DFT-r2SCAN run on single H atom inserted into amorphous Ta50N32O18, single cell, lowest-energy site, Ta neighbors at 1.93, 2.01 and 2.07 Å (remark: a learned potential made the glass) finished: lowest of the three H vibrational frequencies with host atoms fixed = 1015 cm⁻¹, frozen-host H vibrational frequency ν_2 (second of three in ascending order) = 1142 cm⁻¹, highest of the three normal-mode frequencies of hydrogen in a rigid host = 1365 cm⁻¹
rev-vdW-DF2 run on the transition state for diffusion of H into the Cu(110) surface, 1.8 H atoms/nm², between its most stable site on the surface and that up to 2.15 Å deep finished: wavenumber ν̃ of the lower of two localised H modes across the path in a static lattice = 1330 cm⁻¹, H local vibrational mode (LVM) frequency, higher of two normal to the migration path, host frozen = 1395 cm⁻¹
rev-vdW-DF2 run on transition state for H penetration into the Ru(0001) surface, between the most stable adsorbed and absorbed (≤ 2.15 Å deep) states of H, at 1.7 atoms/nm² finished: wavenumber ν̃ of the lower of two localised H modes across the path in a static lattice = 1443 cm⁻¹, H local vibrational mode (LVM) frequency, higher of two normal to the migration path, host frozen = 1446 cm⁻¹
rev-vdW-DF2 run on interstitial hydrogen just below the silicon-terminated (112) surface of tetragonal MoSi2, least tightly bound of 8 adsorbed H per cell (9.7 per nm²), incorporated at its most favorable site up to 2.15 Å into the slab, with the others kept on the surface finished: lowest of the three vibrational frequencies of H (host atoms fixed) = 707 cm⁻¹, wavenumber ν̃ of the second highest of three localised hydrogen vibrations in a static lattice = 1047 cm⁻¹, highest of the three H normal-mode frequencies in a rigid host = 1311 cm⁻¹
rev-vdW-DF2 run on TS geometry for migration of atomic hydrogen into the NiSi2(111) surface terminated by Si, most weakly bound H adatom at a coverage of 9.8 atoms/nm² (5 per cell), the rest remaining adsorbed, between its most stable surface site and its most stable subsurface site within 2.58 Å of the surface finished: wavenumber ν̃ of the lower of two localised H modes across the path in a static lattice = 646 cm⁻¹, H local vibrational mode (LVM) frequency, higher of two normal to the migration path, host frozen = 1785 cm⁻¹
rev-vdW-DF2 run on interstitial hydrogen impurity just beneath the (111) face of aluminum, H in its lowest-energy position at 2.15–4.3 Å depth, 2.0 atoms nm⁻² finished: lowest of the three vibrational frequencies of H (host atoms fixed) = 860 cm⁻¹, wavenumber ν̃ of the second highest of three localised hydrogen vibrations in a static lattice = 865 cm⁻¹, highest of the three H normal-mode frequencies in a rigid host = 903 cm⁻¹
rev-vdW-DF2 run on atomic H on the Rh(111) surface, 1.8 H atoms/nm², most stable site finished: lowest of the three vibrational frequencies of H (host atoms fixed) = 731 cm⁻¹, wavenumber ν̃ of the second highest of three localised hydrogen vibrations in a static lattice = 740 cm⁻¹, highest of the three H normal-mode frequencies in a rigid host = 1074 cm⁻¹
rev-vdW-DF2 run on H* on Pt(111), least tightly bound of 7 adsorbed H per cell (14.8 per nm²), on its energetically most favorable site, with the others kept on the surface finished: lowest of the three vibrational frequencies of H (host atoms fixed) = 622 cm⁻¹, wavenumber ν̃ of the second highest of three localised hydrogen vibrations in a static lattice = 627 cm⁻¹, highest of the three H normal-mode frequencies in a rigid host = 1129 cm⁻¹
rev-vdW-DF2 run on subsurface interstitial H under the Si-terminated IrSi(011) surface, axes b < a < c, 1.3 H atoms/nm², most stable site up to 2.15 Å deep finished: lowest of the three vibrational frequencies of H (host atoms fixed) = 568 cm⁻¹, wavenumber ν̃ of the second highest of three localised hydrogen vibrations in a static lattice = 639 cm⁻¹, highest of the three H normal-mode frequencies in a rigid host = 920 cm⁻¹
rev-vdW-DF2 run on interstitial hydrogen just below the aluminum-terminated (110) surface of Al3Ta, least tightly bound of 7 adsorbed H per cell (10.0 per nm²), incorporated at its most favorable site up to 2.15 Å into the slab, with the others kept on the surface finished: lowest of the three vibrational frequencies of H (host atoms fixed) = 622 cm⁻¹, wavenumber ν̃ of the second highest of three localised hydrogen vibrations in a static lattice = 748 cm⁻¹, highest of the three H normal-mode frequencies in a rigid host = 1612 cm⁻¹
rev-vdW-DF2 run on subsurface interstitial H under the Ru/Si-terminated CsCl-type RuSi(110) surface, 7 H* per cell, areal density 9.6 nm⁻², weakest-binding one moved to its minimum-energy site 2.15–4.3 Å under the surface, other H* staying adsorbed finished: lowest of the three vibrational frequencies of H (host atoms fixed) = 585 cm⁻¹, wavenumber ν̃ of the second highest of three localised hydrogen vibrations in a static lattice = 1153 cm⁻¹, highest of the three H normal-mode frequencies in a rigid host = 1653 cm⁻¹
rev-vdW-DF2 run on subsurface interstitial H under the Si-terminated MnP-type RhSi(011) surface, axes b < a < c, 1.3 H atoms/nm², most stable site 2.15 to 4.3 Å deep finished: lowest of the three vibrational frequencies of H (host atoms fixed) = 751 cm⁻¹, wavenumber ν̃ of the second highest of three localised hydrogen vibrations in a static lattice = 877 cm⁻¹, highest of the three H normal-mode frequencies in a rigid host = 940 cm⁻¹
rev-vdW-DF2 run on H at a subsurface interstitial site of the Co/Si-terminated CoSi2(110) surface, H in its lowest-energy position at 2.15–4.3 Å depth, 1.2 atoms nm⁻² finished: lowest of the three vibrational frequencies of H (host atoms fixed) = 606 cm⁻¹, wavenumber ν̃ of the second highest of three localised hydrogen vibrations in a static lattice = 642 cm⁻¹, highest of the three H normal-mode frequencies in a rigid host = 2043 cm⁻¹
DFT-r2SCAN run on an extra H atom in amorphous Ir45Ta55, in one cell, at the most stable site, with nearby atoms Ta 1.95, Ta 1.95, Ta 1.98 Å away (remark: a learned potential made the glass) finished: lowest of the three H vibrational frequencies with host atoms fixed = 995 cm⁻¹, frozen-host H vibrational frequency ν_2 (second of three in ascending order) = 1182 cm⁻¹, highest of the three normal-mode frequencies of hydrogen in a rigid host = 1357 cm⁻¹
rev-vdW-DF2 run on subsurface H (interstitial) at stepped Mo(321), least tightly bound of 8 adsorbed H per cell (14.4 per nm²), incorporated at its most favorable site up to 2.15 Å into the slab, with the others kept on the surface finished: lowest of the three vibrational frequencies of H (host atoms fixed) = 784 cm⁻¹, wavenumber ν̃ of the second highest of three localised hydrogen vibrations in a static lattice = 1364 cm⁻¹, highest of the three H normal-mode frequencies in a rigid host = 1766 cm⁻¹
rev-vdW-DF2 run on atomic H on the Nb(110) surface, 1.6 H atoms/nm², most stable site finished: lowest of the three vibrational frequencies of H (host atoms fixed) = 860 cm⁻¹, wavenumber ν̃ of the second highest of three localised hydrogen vibrations in a static lattice = 965 cm⁻¹, highest of the three H normal-mode frequencies in a rigid host = 977 cm⁻¹
rev-vdW-DF2 run on interstitial hydrogen just below the silicon-terminated (10-12) surface of TaSi2, 1.0 H/nm², most stable site at depth ≤ 2.15 Å finished: lowest of the three vibrational frequencies of H (host atoms fixed) = 641 cm⁻¹, wavenumber ν̃ of the second highest of three localised hydrogen vibrations in a static lattice = 1042 cm⁻¹, highest of the three H normal-mode frequencies in a rigid host = 1293 cm⁻¹
rev-vdW-DF2 run on TS for H penetration into the Al/Rh-terminated RhAl(110) surface, most weakly bound H adatom at a coverage of 10.6 atoms/nm² (8 per cell), the rest remaining adsorbed, between its most stable surface site and its most stable subsurface site within 2.15 Å of the surface (remark: rough, as the saddle is mainly a motion of other atoms) finished: wavenumber ν̃ of the lower of two localised H modes across the path in a static lattice = 976 cm⁻¹, H local vibrational mode (LVM) frequency, higher of two normal to the migration path, host frozen = 1449 cm⁻¹
rev-vdW-DF2 run on transition state for H penetration into the Ir(111) surface, 1.7 H/nm², most stable subsurface site at depth ≤ 2.15 Å ↔ most stable site at depth 2.15–4.3 Å finished: wavenumber ν̃ of the lower of two localised H modes across the path in a static lattice = 1682 cm⁻¹, H local vibrational mode (LVM) frequency, higher of two normal to the migration path, host frozen = 1696 cm⁻¹
rev-vdW-DF2 run on H at a subsurface interstitial site of the Co/Si-terminated CoSi(100) surface, 8 H* per cell, areal density 10.3 nm⁻², weakest-binding one moved to its minimum-energy site 2.15–4.3 Å under the surface, other H* staying adsorbed (remark: metastable, as a structure with two adatoms bonded lies lower) finished: lowest of the three vibrational frequencies of H (host atoms fixed) = 1024 cm⁻¹, wavenumber ν̃ of the second highest of three localised hydrogen vibrations in a static lattice = 1129 cm⁻¹, highest of the three H normal-mode frequencies in a rigid host = 1152 cm⁻¹
rev-vdW-DF2 run on TS geometry for migration of atomic hydrogen into the ScSi(010) surface terminated by Sc, axes c < a < b, 1.7 H atoms/nm², between its most stable site up to 2.15 Å deep and that 2.15 to 4.3 Å deep (remark: run without spin, though it may be magnetic) finished: wavenumber ν̃ of the lower of two localised H modes across the path in a static lattice = 1238 cm⁻¹, H local vibrational mode (LVM) frequency, higher of two normal to the migration path, host frozen = 1540 cm⁻¹
rev-vdW-DF2 run on hydrogen atom adsorbed on the Al termination of Al3Ti(110), 1.4 H atoms per nm², energetically preferred site finished: lowest of the three vibrational frequencies of H (host atoms fixed) = 723 cm⁻¹, wavenumber ν̃ of the second highest of three localised hydrogen vibrations in a static lattice = 818 cm⁻¹, highest of the three H normal-mode frequencies in a rigid host = 1180 cm⁻¹
rev-vdW-DF2 run on interstitial hydrogen just below the aluminum-terminated (001) surface of θ-phase CuAl2, least tightly bound of 7 adsorbed H per cell (9.6 per nm²), incorporated at its most favorable site up to 2.15 Å into the slab, with the others kept on the surface finished: lowest of the three vibrational frequencies of H (host atoms fixed) = 569 cm⁻¹, wavenumber ν̃ of the second highest of three localised hydrogen vibrations in a static lattice = 898 cm⁻¹, highest of the three H normal-mode frequencies in a rigid host = 1630 cm⁻¹
DFT-r2SCAN run on an extra H atom in amorphous Pd80Si20, in one cell, at the most stable site, with nearby atoms Pd 1.76, Pd 1.94, Pd 1.96, Pd 2.05, Pd 2.15 Å away (remark: a learned potential made the glass) finished: lowest of the three H vibrational frequencies with host atoms fixed = 255 cm⁻¹, frozen-host H vibrational frequency ν_2 (second of three in ascending order) = 533 cm⁻¹, highest of the three normal-mode frequencies of hydrogen in a rigid host = 932 cm⁻¹
rev-vdW-DF2 run on subsurface interstitial H under the Ni-terminated δ-Ni2Si(100) surface, axes b < a < c, 1.9 H atoms/nm², most stable site up to 2.15 Å deep finished: lowest of the three vibrational frequencies of H (host atoms fixed) = 867 cm⁻¹, wavenumber ν̃ of the second highest of three localised hydrogen vibrations in a static lattice = 1021 cm⁻¹, highest of the three H normal-mode frequencies in a rigid host = 1249 cm⁻¹
DFT-r2SCAN run on single H atom inserted into amorphous WN, single cell, lowest-energy site, N neighbors at 1.03, 2.32 and 2.38 Å (remark: a learned potential made the glass) finished: lowest of the three H vibrational frequencies with host atoms fixed = 915 cm⁻¹, frozen-host H vibrational frequency ν_2 (second of three in ascending order) = 1011 cm⁻¹, highest of the three normal-mode frequencies of hydrogen in a rigid host = 3255 cm⁻¹